DFT results

formula; space group; theory; result
SrHfN₂; I4̄2d, no. 122; r2SCAN meta-GGA; "mean Bader basin volume V_Bader of Sr 18.6 Å^3; mean Bader basin volume V_Bader of Hf 13.1 Å^3; mean Bader basin volume V_Bader of N 19.4 Å^3"
MnScInTe₃; P2₁/m, no. 11; r2SCAN+rVV10; "mean Bader basin volume V_Bader of Mn 15.0 Å^3; mean Bader basin volume V_Bader of Sc 12.1 Å^3; mean Bader basin volume V_Bader of In 29.7 Å^3; mean Bader basin volume V_Bader of Te 41.8 Å^3"
Mg₃₀ZnFeO₃₂; P4/mmm, no. 123; r2SCAN+U; "mean Bader basin volume V_Bader of Mg 4.5 Å^3; mean Bader basin volume V_Bader of Zn 8.5 Å^3; mean Bader basin volume V_Bader of Fe 9.0 Å^3; mean Bader basin volume V_Bader of O 14.0 Å^3"
Ta₄CoAl; P4/mcc, no. 124; r2SCAN meta-GGA; "mean Bader basin volume V_Bader of Ta 17.2 Å^3; mean Bader basin volume V_Bader of Co 14.3 Å^3; mean Bader basin volume V_Bader of Al 13.7 Å^3"
BaZn2GeSi; I4mm; r2SCAN meta-GGA; "mean Bader basin volume V_Bader of Ba 24.9 Å^3; mean Bader basin volume V_Bader of Zn 16.7 Å^3; mean Bader basin volume V_Bader of Ge 24.1 Å^3; mean Bader basin volume V_Bader of Si 22.6 Å^3"
Ca2LaAg; P4mm; r2SCAN meta-GGA; "mean Bader basin volume V_Bader of Ca 26.9 Å^3; mean Bader basin volume V_Bader of La 42.3 Å^3; mean Bader basin volume V_Bader of Ag 40.8 Å^3"
CsTmZnS3; Cmcm; r2SCAN+rVV10; "mean Bader basin volume V_Bader of Cs 36.1 Å^3; mean Bader basin volume V_Bader of Tm 14.1 Å^3; mean Bader basin volume V_Bader of Zn 12.7 Å^3; mean Bader basin volume V_Bader of S 31.1 Å^3"
K₆Pb₂O₅; P1̄, no. 2; r2SCAN meta-GGA; "mean Bader basin volume V_Bader of K 21.8 Å^3; mean Bader basin volume V_Bader of Pb 35.6 Å^3; mean Bader basin volume V_Bader of O 18.5 Å^3"
PaPtBe; P6₃/mmc, no. 194; r2SCAN meta-GGA; "mean Bader basin volume V_Bader of Pa 19.6 Å^3; mean Bader basin volume V_Bader of Pt 29.0 Å^3; mean Bader basin volume V_Bader of Be 4.3 Å^3"
Hf₅VRu₄; P4/mmm, no. 123; r2SCAN meta-GGA; "mean Bader basin volume V_Bader of Hf 13.7 Å^3; mean Bader basin volume V_Bader of V 17.7 Å^3; mean Bader basin volume V_Bader of Ru 21.4 Å^3"
SrLaPt₈B₂; P6/mmm, no. 191; r2SCAN meta-GGA; "mean Bader basin volume V_Bader of Sr 15.5 Å^3; mean Bader basin volume V_Bader of La 20.9 Å^3; mean Bader basin volume V_Bader of Pt 18.8 Å^3; mean Bader basin volume V_Bader of B 6.3 Å^3"
Ti₂Te; I4/mmm, no. 139; r2SCAN meta-GGA; "mean Bader basin volume V_Bader of Ti 14.0 Å^3; mean Bader basin volume V_Bader of Te 26.7 Å^3"
KU₃O₉; Cmmm, no. 65; r2SCAN+U; "mean Bader basin volume V_Bader of K 21.2 Å^3; mean Bader basin volume V_Bader of U 14.9 Å^3; mean Bader basin volume V_Bader of O 17.2 Å^3"
Ba₄Ti₃O₁₀; I4/mmm, no. 139; r2SCAN meta-GGA; "mean Bader basin volume V_Bader of Ba 21.6 Å^3; mean Bader basin volume V_Bader of Ti 7.0 Å^3; mean Bader basin volume V_Bader of O 12.7 Å^3"
Cu₃ZnCr₈Se₁₆; R3m, no. 160; r2SCAN meta-GGA; "mean Bader basin volume V_Bader of Cu 14.9 Å^3; mean Bader basin volume V_Bader of Zn 14.6 Å^3; mean Bader basin volume V_Bader of Cr 10.6 Å^3; mean Bader basin volume V_Bader of Se 26.3 Å^3"
Ti₄Mo₂Au₃C₃; C2/c, no. 15; r2SCAN meta-GGA; "mean Bader basin volume V_Bader of Ti 9.2 Å^3; mean Bader basin volume V_Bader of Mo 13.7 Å^3; mean Bader basin volume V_Bader of Au 22.4 Å^3; mean Bader basin volume V_Bader of C 11.4 Å^3"
ScZrFeRh; P4mm; r2SCAN meta-GGA; "mean Bader basin volume V_Bader of Sc 10.6 Å^3; mean Bader basin volume V_Bader of Zr 13.6 Å^3; mean Bader basin volume V_Bader of Fe 19.0 Å^3; mean Bader basin volume V_Bader of Rh 22.6 Å^3"
MnCu5Zn8; C2; r2SCAN meta-GGA; "mean Bader basin volume V_Bader of Mn 13.3 Å^3; mean Bader basin volume V_Bader of Cu 13.3 Å^3; mean Bader basin volume V_Bader of Zn 13.6 Å^3"
KTiCl₄; C2/c, no. 15; r2SCAN+U+rVV10; "mean Bader basin volume V_Bader of K 21.1 Å^3; mean Bader basin volume V_Bader of Ti 9.6 Å^3; mean Bader basin volume V_Bader of Cl 31.4 Å^3"
CuPS; Pnma; r2SCAN meta-GGA; "mean Bader basin volume V_Bader of Cu 13.5 Å^3; mean Bader basin volume V_Bader of P 17.2 Å^3; mean Bader basin volume V_Bader of S 21.2 Å^3"
LaYUO₆; P3̄1c, no. 163; r2SCAN meta-GGA; "mean Bader basin volume V_Bader of La 19.9 Å^3; mean Bader basin volume V_Bader of Y 12.8 Å^3; mean Bader basin volume V_Bader of U 14.4 Å^3; mean Bader basin volume V_Bader of O 16.1 Å^3"
Cs₃K₂OsO₆; C2/m, no. 12; r2SCAN meta-GGA; "mean Bader basin volume V_Bader of Cs 31.4 Å^3; mean Bader basin volume V_Bader of K 19.3 Å^3; mean Bader basin volume V_Bader of Os 9.8 Å^3; mean Bader basin volume V_Bader of O 15.2 Å^3"
La₂AgZn₃In₄; P4̄m2, no. 115; r2SCAN meta-GGA; "mean Bader basin volume V_Bader of La 25.1 Å^3; mean Bader basin volume V_Bader of Ag 23.1 Å^3; mean Bader basin volume V_Bader of Zn 19.6 Å^3; mean Bader basin volume V_Bader of In 25.1 Å^3"
MgMnRh₂C; P4/mmm, no. 123; r2SCAN meta-GGA; "mean Bader basin volume V_Bader of Mg 5.6 Å^3; mean Bader basin volume V_Bader of Mn 12.4 Å^3; mean Bader basin volume V_Bader of Rh 19.6 Å^3; mean Bader basin volume V_Bader of C 8.1 Å^3"